{"formula": "orthorhombic Ca2Cu2AsSb", "sg": "Pmma", "xc": "r2SCAN meta-GGA", "formation energy [eV/atom]": -0.85}
{"formula": "tetragonal Ba2Au3Al4As", "sg": "P-4m2", "xc": "DFT-LDA", "density of states within about 0.4 eV of the Fermi level [states/eV per atom]": 0.519}
{"formula": "tetragonal Zr4CoRh", "sg": "P4/mmm", "case": "superlattice period 1 + 1", "xc": "MACE-MPA-0 (machine-learned potential)", "bulk modulus [GPa]": 145}
{"formula": "tetragonal TiNbBi", "sg": "P4/nmm", "xc": "HSE06 hybrid DFT", "volume [Å³/atom]": 19.4}
{"formula": "orthorhombic Ag4Si2TeSSe4", "sg": "Pmc21", "case": "superlattice period 2 + 2", "xc": "HSE06 hybrid DFT", "volume [Å³/atom]": 25.3}
{"formula": "orthorhombic TaPt2", "sg": "Cmcm", "xc": "DFT-LDA", "density of states within about 0.4 eV of the Fermi level [states/eV per atom]": 0.443}
{"formula": "rhombohedral Ti2GaC", "sg": "R3m", "xc": "HSE06 hybrid DFT", "calculated band gap [eV]": 0.00}
{"formula": "Rb2MnBr2Cl2", "sg": "Cmm2", "case": "2 + 2 superlattice", "xc": "r2SCAN meta-GGA", "remark": "not the ground state", "shear modulus (Hill average) [GPa]": 8.88, "Young's modulus (Hill average) [GPa]": 23.28, "largest spin moment on one atom [μB]": 4.575, "orbital moment of the most magnetic element [μB]": 0.002, "Poisson's ratio (Hill average)": 0.310, "longitudinal speed of sound in a polycrystal [km/s]": 3.096}